1. MoSnS2Te2 [P-6m2]: rev-vdW-DF2 volume per atom 23.6 Å³ per atom